- InH2Cl + BH3 → InH3 + BH2Cl (gas-phase ligand exchange): ωB97X-D3(BJ) In-H distance (new bond in the first product) 1.72 Å, In-H Mayer bond order (new bond in the first product) 0.96, Hirshfeld charge on the In in the first product 0.45 e
- InH2(CH3) + AlH3 → InH3 + AlH2(CH3) (gas-phase ligand exchange): ωB97X-D3(BJ) In-H distance (new bond in the first product) 1.72 Å, In-H Mayer bond order (new bond in the first product) 0.96, Hirshfeld charge on the In in the first product 0.45 e, Al-C distance (new bond in the second product) 1.95 Å, Al-C Mayer bond order (new bond in the second product) 1.07, Hirshfeld charge on the Al in the second product 0.52 e